Simulation summary

formula & symmetry & system & functional & remark & result \\
\hline
perovskite SrZrO3 & - & (001) film at -3% biaxial strain, space group P21/m, pseudocubic axes a ≤ b, single domain at 0 K and fixed strain & LDA & not checked against measurements & lowest principal static permittivity 23.5; middle principal static permittivity 28.5; highest principal static permittivity 50.3 \\
amorphous In-Ga-O with In:Ga = 1:1 & - & O atom (bonded to 1 In and 2 Ga; 3.09 Å from the defect) at an O vacancy holding one H (charge +1; as H on metal; the missing O was bonded to 1 In and 2 Ga; nearest metals Ga at 1.8 Å, In at 2.0 Å, Ga at 2.7 Å, Ga at 3.0 Å and In at 3.2 Å) & r2SCAN & such values missed their lab check; a learned potential made the glass & quadrupole coupling C_Q of ¹⁷O 5.67 MHz; field-gradient asymmetry η 0.56 \\
Hf0.75Zr0.25O2 (polar orthorhombic Pca2₁) doped with Sr on 3.12% of the cation sublattice and charge-balanced by vacancies on 1.56% of O sites & - & cell and ions relaxed to zero stress, single Hf23Zr8SrO63 SQS cell & r2SCAN+rVV10 & - & mean Bader charge of Sr 1.59 e; mean Bader charge of Hf 2.73 e; mean Bader charge of Zr 2.68 e; mean Bader charge of O -1.36 e \\
amorphous In-Ga-Zn oxide (In:Ga:Zn = 1:3:6) & - & O vacancy (charge +1; the missing O was bonded to 2 Ga and 1 Zn; nearest metals Ga at 1.1 Å, Ga at 2.1 Å, Zn at 2.4 Å, Zn at 3.1 Å and Zn at 3.6 Å) & HSE06 on r2SCAN geometries & not checked against measurements; a learned potential made the glass; this form is never the stable one in HSE06 & standard deviation of the whole ESR pattern from In, Ga and H hyperfine splittings 49.4 mT; standard deviation of the whole ESR pattern from In, Ga and H hyperfine splittings (without the nucleus that adds most) 29.7 mT; participation ratio of the spin (as a share of a cell of about 150 atoms) 0.047 \\
a-Al2O3 slab with 7.2 surface OH per nm² & - & reaction [C5H7O2]* + Mo(NMe2)4 → NMe2* + [C5H7O2]Mo(NMe2)3* (Mo(NMe2)4 = tetrakis(dimethylamido)molybdenum) at a full inhibitor layer of acetylacetone (enol) (bound by Hacac + OH* → C5H7O2* + H2O; 3.6 per nm²), less one molecule per cell,, surface cell area 1.11 nm², p = 10 Pa & transition-state theory on optB88-vdW//r2SCAN+rVV10 & not checked against measurements; a higher saddle may lie on the way; an unconfirmed saddle; one patch of a glass that a learned potential made; the product can fall back, so it assumes a further step that takes 1 s; the slab has a lower form; with estimated vibrations & log10 of the net rate per site in s⁻¹, ignoring competing reactions (150 °C) -25.3; log10 of the net rate per site in s⁻¹, ignoring competing reactions (250 °C) -21.8; log10 of the net rate per site in s⁻¹, ignoring competing reactions (350 °C) -21.0 \\
a-In–Ga–Zn–O with cation ratio In:Ga:Zn = 2:1:1 & - & In atom (bonded to 5 O; to 6 O without the defect; 2.14 Å from the defect) at an O vacancy (charge 0; the missing O was bonded to 3 In and 1 Zn; nearest metals Zn at 1.8 Å, In at 1.9 Å, In at 2.1 Å, In at 2.2 Å and In at 3.6 Å) & r2SCAN & such values missed their lab check, which had only other elements; a learned potential made the glass; includes a lasting rearrangement of the glass; the sign means little, as η is near 1 & quadrupole coupling C_Q of ¹¹⁵In 169 MHz; field-gradient asymmetry η 0.96 \\
amorphous In-Ga-O with In:Ga = 1:5 & - & Ga atom (neighbours O at 1.83, 1.85, 1.86 and 1.93 Å; nearest metal In at 3.00 Å; 4.41 Å from the defect) at an O vacancy holding two H (charge +1; as H2; the missing O was bonded to 3 Ga; nearest metals Ga at 2.2 Å, Ga at 2.2 Å, Ga at 2.5 Å, In at 3.5 Å and Ga at 3.7 Å) & LAK on r2SCAN geometries & not checked against measurements; a learned potential made the glass; it may ionize in a larger cell; the isotropic part lacks core polarization; this form is never the stable one in HSE06 & isotropic ⁶⁹Ga hyperfine coupling 163 MHz; principal ⁶⁹Ga hyperfine value (smallest in size) 159 MHz; principal ⁶⁹Ga hyperfine value (middle in size) 159 MHz; principal ⁶⁹Ga hyperfine value (largest in size) 170 MHz \\
amorphous In-Zn-O with In:Zn = 1:2 & - & Zn atom (bonded to 4 O; 2.34 Å from the defect) at interstitial H (charge -1; as a hydroxyl; nearest metals Zn at 2.3 Å, Zn at 2.6 Å, Zn at 2.6 Å, Zn at 2.6 Å and Zn at 2.7 Å) & r2SCAN & not checked against measurements; a learned potential made the glass; it may ionize in a larger cell; metals trap two of the electrons, and in HSE06 such forms are almost never as stable as charge +1; without the cell's charged background, about 0.2 eV higher per unit of positive charge; with the core hole its sign may differ & initial-state Zn 1s binding-energy shift (relative to its element's mean in the defect-free film) 0.24 eV; initial-state Zn 1s binding-energy shift (relative to the same atom without the defect) 0.28 eV \\
a-SiO2 slab with 4.1 surface OH per nm² & - & reaction O-H* + Ru(EtCp)(dmpd) → O-Ru(EtCp)* + Hdmpd (Ru(EtCp)(dmpd) = (2,4-dimethylpentadienyl)(ethylcyclopentadienyl)ruthenium) at a full inhibitor layer of (dimethylamino)trimethylsilane (bound by SiMe3(NMe2) + H* → SiC3H9* + C2H7N; 2.8 per nm²), less one molecule per cell,, simulation cell cross-section 1.45 nm² & rev-vdW-DF2//r2SCAN+rVV10 & not checked against measurements; one patch of a glass that a learned potential made; the slab has a lower form; the top may be a constrained point on the way into the layer & transition-state energy (relative to the separated reactants) 1.21 eV; shift of the transition-state energy by the inhibitor (inhibited less uninhibited surface, each at its best site) 1.72 eV \\
chlorinated monoclinic HfO2(-111) surface at a Cl coverage of 9.2 nm⁻² & - & reaction Hf* + 4 Cl* + CH4(g) → Hf vacancy + HfCl3(CH3)(g) + HCl(g) at a top Hf atom (originally bonded to 4 O and 3 Cl), 1.31 nm^2 surface supercell & rev-vdW-DF2//r2SCAN+rVV10 & r2SCAN+rVV10 missed its lab check on which materials etch; includes the strain of a crowded layer; may include a rearrangement of the surface & overall reaction energy per atom removed 2.81 eV \\
C15 HfNi2 & Fd-3m & r2SCAN structure & HSE06 & - & ballistic conductance per area (across the (001) plane) 0.402 ×10¹⁵ S/m²; ballistic conductance per area (across the (110) plane) 0.414 ×10¹⁵ S/m²; ballistic conductance per area (across the (111) plane) 0.432 ×10¹⁵ S/m² \\
polar orthorhombic (Pca21) ZrO2 with Ge on 6.25% of the cation sites & - & (111) film at -2% biaxial strain, one quasi-random Zr30Ge2O64 cell & PBEsol & not checked against measurements & mean static permittivity (at fixed strain) 28.8; static permittivity normal to the film (at fixed strain) 32.2; mean optical permittivity 5.45; static permittivity along the long axis a (at fixed strain) 21.1; static permittivity along b (at fixed strain) 29.0; static permittivity along the polar axis c (at fixed strain) 36.4 \\
ZrO2 (polar orthorhombic Pca2₁) doped with Ba on 3.12% of the cation sublattice and charge-balanced by vacancies on 1.56% of O sites & - & (001) layer under equibiaxial strain of -3%, one Zr31BaO63 special quasi-random cell, domain-wall-free switching through Pbcm with oxygen displaced across the cation layers & r2SCAN+rVV10 & - & volume per cation site (at the transition state) 32.87 Å³; computed band gap (at the transition state) 3.91 eV \\
pseudomorphic Zn on Ir(100) & - & - & PBEsol & the same calculation in r2SCAN+rVV10 missed its lab check on wetting & energy per atom to add monolayer 1 from the unstrained bulk metal (negative if it wets) -1.10 eV; energy per atom to add monolayer 2 from the unstrained bulk metal 0.05 eV; energy per atom to add monolayer 3 from the unstrained bulk metal 0.02 eV; change in surface energy from the first monolayer, against the bulk metal -2.40 J/m²; binding energy per atom of the first monolayer against free atoms (positive if bound) 2.68 eV; energy per atom to bury the first monolayer under the substrate's top layer 1.11 eV \\
clean TiN(100) & - & reaction W(CO)6 → W(CO)5* + CO*, surface cell area 1.16 nm², p = 10 Pa & transition-state theory on rev-vdW-DF2//r2SCAN+rVV10 & this method missed its lab check on sticking probabilities & Arrhenius activation energy of the reaction from the adsorbed state (250 °C) 0.52 eV; log10 of the rate constant of the reaction from the adsorbed state in s⁻¹ (250 °C) 8.6; log10 of the reverse rate constant in s⁻¹ (250 °C) 8.0; log10 of the forward rate per site in s⁻¹, ignoring the reverse reaction (250 °C) 3.6 \\
gaseous SiH3Et & - & name: ethylsilane & binary-encounter-Bethe (BEB) theory on Hartree-Fock orbitals with an ωB97M-V threshold & not checked against measurements & total electron-impact ionization cross section at 100 eV 9.39 Å²; total electron-impact ionization cross section at 200 eV 7.22 Å²; total electron-impact ionization cross section at 500 eV 4.12 Å²; total electron-impact ionization cross section at 1000 eV 2.47 Å² \\
aqueous [Pb(NH3)3(H2O)2]²⁺ ion & - & roughly square pyramidal, singlet & B3LYP-D4/C-PCM with no outer waters & - & shortest bond length from Pb to ammonia 2.475 Å; longest bond length from Pb to ammonia 2.534 Å; bond length from Pb to water 2.815 Å \\
reaction AlH(Cp)* → AlH* + (Cp)* on Al/Ni-terminated NiAl(110) & - & - & optB88-vdW//rev-vdW-DF2 & this method puts whole depositions too far uphill & reaction energy (each species adsorbed separately) 0.41 eV \\
dissociative (e,2e) ionization of gas-phase InCl3(AsH3) to AsH3⁺ and neutral InCl3 & - & - & PBE0-D3(BJ)//ωB97X-D3(BJ) & not checked against measurements & thermochemical threshold energy at 0 K 10.31 eV \\
beta-Ga2O3 & C2/m & Cr replacing Ga (Cr_Ga), ground-state structure at each charge state q & DD-r2SCAN & its two charges lie on unlike sites or axes; not checked against measurements & transition level above valence band (+2/+1) 1.09 eV; pressure coefficient of the transition level's height above the valence band (+2/+1) -19 meV/GPa; pressure coefficient of the transition level's depth below the conduction band (+2/+1) 64 meV/GPa \\
atomic F adsorbed on Al-terminated RuAl(100) & - & - & detailed balance with unit sticking on RPBE//rev-vdW-DF2 & the same calculation in rev-vdW-DF2 missed its lab check on binding energies & log10 of the desorption rate constant in s⁻¹ (200 °C) -44.3; log10 of the desorption rate constant in s⁻¹ (300 °C) -34.1; log10 of the desorption rate constant in s⁻¹ (400 °C) -26.9 \\
an isolated pair of neutral P and Sr atoms & - & lowest electronic state found, head-on collision, by centre-of-mass energy & scalar-relativistic LDA & not checked against measurements & distance of closest approach (at 1 eV) 1.919 Å; distance of closest approach (at 3 eV) 1.802 Å; distance of closest approach (at 10 eV) 1.576 Å; distance of closest approach (at 30 eV) 1.319 Å; distance of closest approach (at 100 eV) 1.037 Å; distance of closest approach (at 300 eV) 0.763 Å \\
reaction Co(acac)2(g) + Si2H6(g) → CoSi2(s) + 3 C2H2(g) + 4 CO(g) + 7 H2(g) & - & acac: acetylacetonate & r2SCAN+rVV10//rev-vdW-DF2 & this method missed its lab check, putting depositions too far uphill & electronic reaction energy 12.89 eV; reaction free energy with each gas at 1 bar (200 °C) 3.46 eV; reaction free energy with each gas at 1 bar (300 °C) 1.81 eV; reaction free energy with each gas at 1 bar (400 °C) 0.15 eV \\
gas-phase dissociative electron attachment e⁻ + CoCp(CO)(NH3) → CoCp(NH3)⁻ (as loosely held pieces) + CO & - & - & r2SCAN-D4//ωB97X-D3(BJ) & not checked against measurements; a ground state's spin is unsure; a structure keeps a stray imaginary mode & thermochemical threshold energy at 0 K 2.04 eV \\
CrB-type YGe & - & r2SCAN-optimized geometry with lattice parameters c < a < b & r2SCAN & - & ballistic conductance per area (across the (111) plane) 0.495 ×10¹⁵ S/m² \\
Cu3 cluster adsorbed on clean alpha-MoO3(010) & - & lowest-energy flat-lying configuration & r2SCAN+rVV10 & may include a change of the surface itself & shortest Cu-Cu distance within the cluster 2.66 Å; shortest distance to a surface O atom 1.82 Å; net Bader charge on the cluster 2.19 e; net Hirshfeld spin moment on the cluster 0.0 μB; adhesion energy against the free cluster frozen in this shape (positive if bound) 6.34 eV \\
gas-phase dissociation Si(OEt)2⁺ → Si(OEt) + OEt⁺ (rearranged) & - & - & ωB97M-V//ωB97X-D3(BJ) & not checked against measurements & dissociation energy at 0 K 2.67 eV \\
gaseous Cu(NH2)2 & - & name: diamidocopper & ωB97M-V//ωB97X-D3(BJ) & not checked against measurements; the double hybrid and the other functionals disagree & vertical electron affinity 1.38 eV; adiabatic electron affinity 1.72 eV; anion vertical detachment energy 2.49 eV \\
Ta2O5 (amorphous) & - & reaction Ta-O + NH3 → Ta-NH2 + H-O of one molecule with one Ta-O bond, attack at the Ta of one TaO6 unit, 2.13 Å bond taken as typical, leaving O shared by 3 Ta at 98° and 147° to this bond & r2SCAN on r2SCAN+rVV10 geometries & the same calculation in r2SCAN+rVV10 missed its lab check on reaction energies; a learned potential made the glass; other bonds change too; the search is unsure in glasses with a metal; the attacked bond doesn't fully break & reaction energy (from the free gas and the empty glass, negative if favourable) 1.42 eV \\
reaction MnCl2(g) + e⁻ → MnCl⁺(g) + Cl(g) + 2e⁻ & - & - & r2SCAN-D4//ωB97X-D3(BJ) & not checked against measurements & thermochemical threshold energy at 0 K 12.44 eV \\
gaseous dimethyl ether (Me2O) & - & O atom (bonded to 2 C), molecule in isolation & r2SCAN on r2SCAN+rVV10 geometries & - & Bader charge of O (ground state) -1.14 e; Bader charge of O (with the core hole, counting its charge) -0.63 e \\
wurtzite ZnO & P63mc & Na on Zn's site, charge -1, no free-carrier scattering, 1e20 defects/cm³ & HSE06 (partly with r2SCAN force constants) + T-matrix and Boltzmann transport & the same calculation in r2SCAN missed its lab check on dopants that give free carriers; the defect's scattering is probably a little low & mean phonon-defect scattering rate from the force-constant change alone (1.5 THz) 1.5 ns⁻¹; mean phonon-defect scattering rate from the force-constant change alone (2 THz) 6.2 ns⁻¹; mean phonon-defect scattering rate from the force-constant change alone (3 THz) 38 ns⁻¹; mean phonon-defect scattering rate from the force-constant change alone (4 THz) 26 ns⁻¹ \\